Calculated properties

According to r²SCAN+rVV10, monoclinic (P21/c) HfO2 with Ba on 3.12% of the cation sites and W on 3.12% of the cation sites (stress-free, one quasi-random Hf30BaWO64 cell) has a mean Bader charge of Ba of 1.53 e, a mean Bader charge of Hf of 2.72 e, a mean Bader charge of W of 3.13 e and a mean Bader charge of O of -1.35 e.